Calculated properties

Within PBE+D3, a neutral As vacancy in zinc-blende InAs (space group F-43m) (32-atom cell, As-rich) is found to have an energy of formation of 2.62 eV.

A two-dimensional crystal of SnGeSe4 (space group C2/m) (N = 2 layers) was studied in optB86b-vdW, where its ionization potential (IP) equals 5.86 eV.